Computed values

Tl2TeS3 in Pnma, #62 by r2SCAN+rVV10 => theoretical density 6.44 g/cc, energy relative to competing phases -34 meV/atom, cohesive energy 3.02 eV atom⁻¹
PrNiGe2 (praseodymium nickel germanide) in Cmcm, #63 by r²SCAN => theoretical density 7.61 g/cc, energy relative to competing phases -37 meV/atom, electronic density of states at the Fermi level N(E_F) 0.43 per eV per atom
CdSnSbAs in Cc by r²SCAN => theoretical density 5.63 g/cc, energy relative to competing phases 10 meV/atom, cohesive energy 2.56 eV atom⁻¹, electronic density of states at the Fermi level N(E_F) 0.00 per eV per atom
BiNi4O8 (bismuth nickel oxide) in R-3m, #166 by r²SCAN => theoretical density 5.99 g/cc, cohesive energy 4.37 eV atom⁻¹
cubic SrTaO3 by r²SCAN => theoretical density 8.02 g/cc, energy relative to competing phases 73 meV/atom, cohesive energy 6.75 eV atom⁻¹, electronic density of states at the Fermi level N(E_F) 0.22 per eV per atom
KTa2Nb2O6 (potassium tantalum niobium oxide) in P4/mmm, #123 by r²SCAN => theoretical density 8.07 g/cc, energy relative to competing phases 9 meV/atom, cohesive energy 6.77 eV atom⁻¹, electronic density of states at the Fermi level N(E_F) 0.20 per eV per atom
Sn4(C2O4)(PO4)2 in P21/c, #14 by r²SCAN => theoretical density 4.04 g/cc, energy relative to competing phases 112 meV/atom, cohesive energy 5.19 eV atom⁻¹
YSb3Te6 in P21/m by r²SCAN => theoretical density 5.85 g/cc, energy relative to competing phases 36 meV/atom, cohesive energy 3.02 eV atom⁻¹
Bi7PdSb24S48 in P1 by r2SCAN+rVV10 => theoretical density 5.03 g/cc, cohesive energy 3.27 eV atom⁻¹
Al3O3N in R-3m by r²SCAN => theoretical density 3.74 g/cc, energy relative to competing phases 57 meV/atom, cohesive energy 6.21 eV atom⁻¹; vs lab value: Al3O3N (cubic, Fd-3m): density 3.78 g/cm³ (calculated from lattice parameter)
VCd3Zn4Sn8Sb16 in P1, #1 by r2SCAN+rVV10 => theoretical density 5.67 g/cc, energy relative to competing phases 48 meV/atom, cohesive energy 2.79 eV atom⁻¹
ScZrN2 (scandium zirconium nitride) in P63/mmc, #194 by r²SCAN => theoretical density 5.82 g/cc, energy relative to competing phases 67 meV/atom, cohesive energy 6.86 eV atom⁻¹, electronic density of states at the Fermi level N(E_F) 0.22 per eV per atom